{"formula": "ordered HfGe₀.₅Si₀.₅O₄", "sg": "P2/m, No. 10", "xc": "hybrid DFT (HSE06)", "calculated band gap [eV]": 3.51}